Simulation summary

Ag3Ni3Al [R3m], on the lattice of Ag3Cu3Al; PBEsol; average DOS within approximately ±0.2 eV of the Fermi level: 0.722 states/eV per atom; spin polarisation in the vicinity of the Fermi level: -15.92 %; largest local magnetic moment (spin contribution): 0.290 μ_B
Pb5Sn2S7 [No. 71], at the lattice parameters of Pb5Sn2Se7; HSE06; calculated minimum direct band gap: 0.788 eV
Au2GeO3 [No. 11]; rev-vdW-DF2; E_f: -0.76 eV atom⁻¹
thiourea (CH4N2S) [Pnma], -1.2% uniaxial strain along [001]; HSE06+D3; calculated minimum direct band gap: 4.629 eV